DFT results

Formula & Theory & Shortest distance across the interface [Å] & Interface dipole barrier [eV] \\
\hline
α-Al (110)/cubic MgAl2O4 (110) & r2SCAN+rVV10 & 1.75 & 0.620 \\
orthorhombic TiSi (001)/tetragonal BaMoO4 (112), coincidence cell 2 & r2SCAN+rVV10 & 1.77 & 0.626 \\
Im-3m Nb(111) on P63/mmc BaAgSb(11-20), fit 3 & r2SCAN+rVV10 & 2.77 & 0.486 \\
orthorhombic Nb3B4 (001)/tetragonal CsAuCl3 (001) & r2SCAN+rVV10 & 2.31 & -0.0663 \\
hexagonal TaSi2 (10-10)/tetragonal CuGaSe2 (110) & r2SCAN+rVV10 & 2.25 & -0.894 \\
monoclinic MoO2 (10-1)/cubic CuCl (110) & r2SCAN+rVV10 & 1.89 & 1.23 \\
monoclinic Pt5Se4 (001)/cubic Li2Te (110) & r2SCAN+rVV10 & 2.60 & 0.858 \\
cubic LaRh2 (100)/antiperovskite Sr3BiN (100), coincidence cell 2 & r2SCAN+rVV10 & 1.95 & 1.61 \\
α-Al (111)/palmierite-type Ba3P2O8 (0001) & r2SCAN+rVV10 & 3.38 & 1.09 \\
hexagonal Ti (10-11)/rock-salt KH (100) & r2SCAN+rVV10 & 1.90 & 3.30 \\
fcc Cu (100)/orthorhombic BaTiO3 (100) & r2SCAN+rVV10 & 2.03 & 0.399 \\
rutile RuO2 (101)/orthorhombic BaCO3 (100) & r2SCAN+rVV10 & 2.13 & 1.36 \\